AlInP$_2$ (space group P$\bar{4}$m2), -1% isotropic strain within the (001) plane
functional: DFT (PBEsol)
energy relative to the unstrained structure: 1.548 meV per atom
avg. in-plane stress (+ = tension): -1.088 GPa

NiPtFe$_2$ (space group P2/m), -1.5% isotropic strain within the (001) plane
functional: PET-OMat-S (machine-learned potential)
energy relative to the unstrained structure: 6.625 meV per atom
avg. in-plane stress (+ = tension): -5.224 GPa

nevskite (BiSe) (space group P-3m1), -1.6% biaxial strain in the (0001) plane
functional: SevenNet-l3i5+D3(BJ) (machine-learned potential)
energy relative to the unstrained structure: 2.258 meV per atom
avg. in-plane stress (+ = tension): -0.784 GPa

hexagonal La2O3 (space group P-3m1), +0.8% biaxial strain in the (0001) plane
functional: PET-OMAD-S (machine-learned potential)
remark: doubtful: it relaxed to a cell whose proportions differ from the given one's by over 8%
energy relative to the unstrained structure: 2.313 meV per atom
avg. in-plane stress (+ = tension): 2.734 GPa

Zn$_4$Hg$_4$S$_7$Se (space group P3m1), -3% axial strain in the [0001] direction
functional: DFT (PBE)
energy relative to the unstrained structure: 5.764 meV per atom
uniaxial stress (tension positive): -2.523 GPa

sinoite (Si$_2$N$_2$O), (001)-plane biaxial strain: +3%, cell clamped out of plane
functional: DFT (PBEsol)
energy relative to the unstrained structure: 24.81 meV per atom
avg. in-plane stress (+ = tension): 11.29 GPa

zinc-blende GaP (space group F$\bar{4}$3m), (001)-plane biaxial strain: +2.4%, cell clamped out of plane
functional: GFN1-xTB (tight binding)
energy relative to the unstrained structure: 11.87 meV per atom
avg. in-plane stress (+ = tension): 3.323 GPa

Cd3Hg3S4Se2 (space group Cm), +0.8% uniaxial strain along [100]
functional: DFT (PBEsol)
energy relative to the unstrained structure: 0.231 meV per atom
uniaxial stress (tension positive): 0.360 GPa

GeSi$_3$ (space group P3m1), -1.6% axial strain in the [0001] direction
functional: GFN1-xTB (tight binding)
energy relative to the unstrained structure: 2.666 meV per atom
uniaxial stress (tension positive): -2.375 GPa

Ca$_2$SrF$_6$ (space group I4/mmm), +1.5% axial strain in the [100] direction
functional: DFT (PBEsol)
energy relative to the unstrained structure: 0.736 meV per atom
uniaxial stress (tension positive): 1.335 GPa

3R-WS$_2$, -0.8% axial strain in the [11$\bar{2}$0] direction
functional: MACE-MPA-0+D3(BJ) (machine-learned potential)
energy relative to the unstrained structure: 0.907 meV per atom
uniaxial stress (tension positive): -2.082 GPa

marcasite-type FeSe$_2$ (space group Pnnm), +1.5% axial strain in the [001] direction
functional: DFT-LDA
remark: doubtful
energy relative to the unstrained structure: 2.513 meV per atom
uniaxial stress (tension positive): 3.418 GPa

Ge$_3$Si (space group P$\bar{6}$m2), -1% axial strain in the [0001] direction
functional: Tersoff (force field)
energy relative to the unstrained structure: 1.081 meV per atom
uniaxial stress (tension positive): -1.597 GPa

Ba3HfTi2O9 (space group Amm2), -2.4% uniaxial strain along [001]
functional: DFT (r2SCAN)
energy relative to the unstrained structure: 5.651 meV per atom
uniaxial stress (tension positive): -5.385 GPa

Ge$_2$Si (space group Pmn2$_1$), -4.5% axial strain in the [001] direction
functional: MACE-MPA-0 (machine-learned potential)
energy relative to the unstrained structure: 10.79 meV per atom
uniaxial stress (tension positive): -3.255 GPa

Ta$_2$SSe$_3$ (space group R3m), +3% isotropic strain within the (0001) plane
functional: PBE+D3(BJ)
energy relative to the unstrained structure: 22.41 meV per atom
avg. in-plane stress (+ = tension): 5.646 GPa